DFT results

With r2SCAN, we obtain for Pd4Se3S5 [R3] (+1.6% biaxial strain in the (0001) plane) a strain normal to the (0001) plane of -1.629 %.

With rev-vdW-DF2, we obtain for GeBi2Sb2Te7 [No. 164] (ε_biax = +1% in the (0001) plane) a strain normal to the (0001) plane of -1.110 %.